Calculated properties

formula; symmetry; system; functional; remark; E_m(ΔV/V_0 = -1.5%, hydrostatic strain) [eV]; E_m(ΔV/V_0 = +1.5%, hydrostatic strain) [eV]; migration energy at -2% biaxial strain in the (001) plane for the most favorable orientation [eV]; migration energy at +2% biaxial strain in the (001) plane for the most favorable orientation [eV]; migration energy at -1% strain under uniaxial stress along [110], most favorable orientation [eV]; migration energy at +1% strain under uniaxial stress along [110], most favorable orientation [eV]
zinc blende ZnS; #216; interstitial hydrogen (H_i) diffusion, path: the lowest for long-range travel, charge -1; r²SCAN; not checked against measurements; 1.095; 1.093; 1.001; 0.933; 1.081; 0.994